{"formula": "hexagonal close-packed Lu", "xc": "GGA-PBE", "density of states N(E) averaged over approximately EF ± 0.2 eV [states/eV per atom]": 1.717, "average Fermi velocity [10⁵ m/s]": 2.925}
{"formula": "CuPt-ordered InGaSb2", "sg": "R3m", "case": "(11-20)-oriented surface, 4.5 Å slab", "xc": "PBE+D4", "remark": "doubtful: it includes the strain energy of another functional's geometry", "E_surf [J/m^2]": 0.50}